Simulation summary

When Au_Hf in monoclinic hafnium oxide (P2_1/c, #14) (charge state -2, total spin 1/2, approximate point group C1) is calculated with HSE06 hybrid DFT, the spin population summed over all Au atoms is 0.55 electrons, the spin population summed over all Hf atoms is 0.02 electrons and the spin population summed over all O atoms is 0.43 electrons.

When the etch step (*O)2Si(CH3)2 + HF(g) + HF(g) → (*O)SiF(CH3)2 + *OH + HF(g) (HF breaking the Si-O back bond, with a second HF as the proton's relay) on amorphous SiO2 with 4.1 Si-CH3 per nm² (at the Si that starts bonded to O at 1.64, O at 1.65, C at 1.84 and C at 1.85 Å, whose 1.65 Å bond breaks, 1.45 nm² cell) is calculated with transition-state theory on HSE06-D3(BJ)//r2SCAN+rVV10 (remark: r2SCAN+rVV10 missed its lab check on barriers; may include the release of crowding strain; one patch of a glass that a learned potential made; one site of one small amorphous model), the log10 of the forward rate constant (s⁻¹) at 25 °C, starting from the adsorbed reactant is -8.0, the log10 of the forward rate constant (s⁻¹) at 250 °C, starting from the adsorbed reactant is 0.3 and the log10 of the forward rate constant (s⁻¹) at 600 °C, starting from the adsorbed reactant is 4.6.

When crystalline InGaZnO4 (R3m) at a substitutional Ca doping level of 3.1×10²¹/cm³ (Zn-site fraction 25%) (Ga and Zn on separate crystal planes, periodically arranged neutral dopants, cell fixed to the undoped r2SCAN one, spin-orbit interaction omitted) is calculated with LAK on r2SCAN geometries (remark: not checked against measurements), the ratio of doped to pristine conduction band velocity where EF would lie with one electron per dopant, corrected for the array's zone folding is 1, the spectral weight of the unfolded conduction band at the hypothetical EF for n = N_dopant is 94 %, the Ca character of the CB (at EF for 1 e⁻ per dopant) is 0.7 % and the projected weight of the undoped conduction band on the atom to be replaced, at the level one electron per dopant would reach is 2.0 %.

We ran ωB97M-V without VV10//ωB97X-D3(BJ) on gaseous SnH(CF3) (name: hydrido(trifluoromethyl)tin) (remark: not checked against measurements) and found that its mean static electronic polarisability is 8.92 Å³.

We ran harmonic transition-state theory on rev-vdW-DF2 on Al(CH3)3_ad → Al(CH3)2_ad + CH3_ad on Ru-precovered RuAl(100) (Al-term., 22.3 Ru_ad/nm²) (lateral cell area: 1.07 nm²) (remark: this method missed its lab check on clean surfaces' barriers; the program warned about an electronic state; an adsorbed state may be short-lived; it may split as it lands; the layer is metastable; no saddle was found on the path; may be too fast, as any rise to the separated fragments isn't counted) and found that its 200 °C forward rate constant, log10(k/s⁻¹) is 12.7, its 300 °C forward rate constant, log10(k/s⁻¹) is 13.0 and its 400 °C forward rate constant, log10(k/s⁻¹) is 13.1.

When Al_Sn in tetragonal rutile tin dioxide (-1 charge state, 1 × 10²⁰ defects per cm³, excluding phonon scattering by free carriers) is calculated with HSE06 (partly with r2SCAN force constants) + T-matrix and Boltzmann transport (remark: the same calculation in r2SCAN missed its lab check on dopants that give free carriers; the defect's scattering is probably a little low), the average phonon-defect scattering rate at 1.5 THz due to force-constant changes only is 0.41 ns⁻¹, the average phonon-defect scattering rate at 2 THz due to force-constant changes only is 1.3 ns⁻¹, the average phonon-defect scattering rate at 3 THz due to force-constant changes only is 9.7 ns⁻¹, the average phonon-defect scattering rate at 4 THz due to force-constant changes only is 38 ns⁻¹, the average phonon-defect scattering rate at 6 THz due to force-constant changes only is 44 ns⁻¹ and the average phonon-defect scattering rate at 8 THz due to force-constant changes only is 83 ns⁻¹.

When the gas-phase dissociative ionization e⁻ + iPrOH → iPr⁺ + OH + 2 e⁻ (parent molecule: isopropanol) is calculated with PBE0-D3(BJ)//ωB97X-D3(BJ), the 0 K thermochemical threshold energy is 11.22 eV.

When atomic H adsorbed on Al-terminated θ-CuAl2(001) precovered with 4.8 N(CH3)2 per nm² (lateral cell area: 1.46 nm²) is calculated with rev-vdW-DF2 (remark: this method missed its lab check on clean surfaces; the surface itself rearranges; the search may have missed a lower arrangement of the layer), the formation energy relative to H2(g) is -0.02 eV and the ΔE_ads relative to the clean surface (positive = weaker adsorption) is 0.07 eV.

We ran ωB97X-D3(BJ) on gaseous CF2BrI⁺ (doublet, cation of: bromodifluoroiodomethane) and found that its zero-point energy is 0.320 eV, its lowest harmonic frequency is 145 1/cm and its harmonic wavenumber of the highest-frequency mode is 1312 1/cm.

When the etch step (*Si)2SiH2 + H(g) → (*Si)SiH3 + *Si• (H• breaking the Si-Si back bond; once the site has reacted with 1 H2) on Si(100)(2×1)-H, one H atop each dimer atom (A = 1.18 nm² per surface cell) is calculated with RPBE//r2SCAN+rVV10 (remark: not checked against measurements), the reaction energy ΔEr from the isolated reactants to the product is -0.95 eV.

When the reactant complex of the gas-phase reaction MoH2Cp2 + HOSiH2OSiH2OH → MoH(OSiH2OSiH2OH)Cp2 + H2 (singlet; path: proton relay through the neighboring OH; second reactant: a molecular model of a pair of neighbouring silanols; surface modeled: silica) is calculated with r2SCAN-D4//ωB97X-D3(BJ) (remark: not checked against measurements), the ΔH_298 with respect to the isolated reactants is -58.4 kJ/mol.

We ran r2SCAN-D4//ωB97X-D3(BJ) on gaseous RhF(OH) (name: fluoro(hydroxo)rhodium) (remark: not checked against measurements) and found that its vertical ionization potential is 9.75 eV, its adiabatic IP is 9.64 eV, its vertical electron affinity is 2.08 eV, its adiabatic electron affinity is 2.24 eV and its anion VDE is 2.40 eV.

We ran r2SCAN+rVV10//rev-vdW-DF2 on Zn(C2H5)2 adsorbed on Ir(111) already carrying 15.5 Zn adatoms per square nanometre (lateral cell area: 1.03 nm²) (remark: the same calculation in rev-vdW-DF2 missed its lab check on clean surfaces) and found that its surface binding energy of the adsorbate, Eb (negative if bound) is -0.72 eV.

We ran rev-vdW-DF2 on *Mo(NH)Cl3 + *H → *Mo(NH)Cl2 + *HCl over Mo/N-terminated β-phase Mo2N(001) (remark: the program warned about an electronic state; the saddle is mainly another motion than the bond's breaking) and found that its Mo-Cl bond length in the transition state (breaking bond) is 4.95 Å, its Cl-H bond length in the transition state (forming bond) is 1.32 Å, its TS imaginary mode frequency with a frozen slab (absolute value) is 179 1/cm, its net Bader charge on the adsorbate in the activated complex is -0.93 e and its ZPE correction to the forward barrier is 0.01 eV.

When an ordered monolayer of the phosphonic acid C12H27O3P (R-PO(OH)2 → RPO3* + H2, R = dodecyl) on pristine Au(111) (packing density 4.58 molecules/nm², 1 per supercell) is calculated with BEEF-vdW on rev-vdW-DF2 geometries (remark: this kind of calculation missed its lab check; such changes were mostly too negative; without the herringbone reconstruction), the work function change upon coating is 0.29 eV.

We ran r2SCAN on r2SCAN+rVV10 geometries on a free-standing (001) film of 12 cation layers cut from polar orthorhombic (Pca21) ZrO2 (polar axis c, 1×2 cell, with 1 × (O²⁻ added on the positive face and O²⁻ taken off on the negative face) per 53 Å² cell) (remark: not checked against measurements; rough, as the bare film leaves this phase) and found that its surface charge-pair formation energy E_f with respect to the clean film (per pair, negative when favoured) is 0.971 eV.

We ran LAK + a Boltzmann-Landauer line model on a polycrystalline RhAl (CsCl prototype) BEOL interconnect line with a 0.5 nm non-conducting liner (trench depth = 2 × width, 295 K, diffuse wall scattering, grains as long as the line is wide) (remark: not checked against measurements; some of the line model's inputs missed their lab checks; the grain boundaries' resistance may not be converged) and found that its normalized line resistance R/L for a 8 nm trench width is 8150 Ω/μm, its normalized line resistance R/L for a 10 nm trench width is 4000 Ω/μm, its normalized line resistance R/L for a 15 nm trench width is 1140 Ω/μm, its normalized line resistance R/L for a 20 nm trench width is 483 Ω/μm and its normalized line resistance R/L for a 50 nm trench width is 34.9 Ω/μm.

When the N vacancy at the prismatic stacking fault on (11-20) in AlN (P63mc) (with a shift of 1/2[1-101], charge +1) is calculated with r2SCAN meta-GGA (remark: not checked against measurements), the E_seg at the site nearest the fault plane, negative for binding is -0.497 eV.

When an O atom (bonded to 2 In, 1 Ga and 1 Zn; to 2 In and 1 Ga without the defect; 2.16 Å from the defect) at an O vacancy holding one H (charge -1; as H on metal; the missing O was bonded to 2 In and 1 Zn; nearest metals In at 1.8 Å, In at 1.8 Å, Zn at 2.0 Å, Ga at 3.0 Å and Ga at 3.4 Å) in a-InGaZnO4 model prepared by cooling at 3 K/ps is calculated with HSE06 on r2SCAN geometries (remark: such values missed their lab check; a learned potential made the glass; metals trap two of the electrons, and in HSE06 such forms are almost never as stable as charge +1), the ¹⁷O C_Q is 3.31 MHz.

We ran LAK on r2SCAN geometries on an O atom (bonded to 1 In and 2 Ga; 3.42 Å from the defect) at an O vacancy (charge +2; the missing O was bonded to 1 In and 2 Ga; nearest metals Ga at 2.4 Å, In at 2.5 Å, Ga at 2.9 Å, Ga at 2.9 Å and Ga at 3.3 Å) in amorphous In-Ga-Zn oxide (In:Ga:Zn = 1:4:1) (remark: such values missed their lab check; a learned potential made the glass) and found that its ¹⁷O C_Q is 5.16 MHz.

When Ir_i in 4H-silicon carbide (M_tot = 1 μ_B at q = +2, M_tot = 0 μ_B at q = +1, metastable state at q = +1) is calculated with HISS (remark: one charge is never the lowest (negative U); a lower electronic state was found; such values missed their lab check), the emission linewidth at 0 K for electron capture by the +2 charge state is 0.33 eV and the luminescence band width at 0 K for capture of a hole by the defect with charge +1 is 0.38 eV.

When the gas-phase dissociative electron attachment e⁻ + LaCl3(NHMe2) → LaCl3⁻ + HNMe2 is calculated with B2GP-PLYP-D3(BJ)//ωB97X-D3(BJ) (remark: not checked against measurements), the 0 K thermochemical threshold energy is 0.09 eV.

We ran scalar-relativistic CCSD(T) on a neutral Li atom interacting with a neutral Ag atom in vacuum (lowest potential curve found, separated-atom asymptote set to zero) (remark: not checked against measurements) and found that its interaction energy at a separation of 0.8 Å is 68.83 eV, its interaction energy at a separation of 0.9 Å is 43.10 eV, its interaction energy at a separation of 1 Å is 26.92 eV, its interaction energy at a separation of 1.1 Å is 16.81 eV, its interaction energy at a separation of 1.2 Å is 10.47 eV and its interaction energy at a separation of 1.3 Å is 6.421 eV.

When the aqueous cleavage of the Zr-O bond of ZrF3-OZr(OH)3 (a cluster model of ZrO2) by HF2⁻ (3 further explicit waters, etchant at 1 mol/L, a path on which the metal first binds the new group) is calculated with ωB97M-V/SMD//B3LYP-D4 (remark: this method missed its lab check; the metal has fewer neighbors than in many solids, so may react far more easily than its film; the metal may hold too few waters; ωB97M-V's barriers on metals are below measured ones; forms with a further bridge, which can be much lower, were left out), the maximum Gibbs energy rise from the reactants or any minimum to a later transition state at 25 °C is 49.9 kJ/mol and the log10 of the reaction rate per bond in 1/s from the Eyring equation at 25 °C with 1 M etchant is 4.1.